DFT results

According to N12, CaTiF<sub>5</sub> (C2/c, #15) has a net magnetic moment μ of 0.14 μB per atom.

According to PBEsol, Au<sub>5</sub>SnSb (P4/mmm, #123) has an average volume per atom of 20.1 Å³ per atom.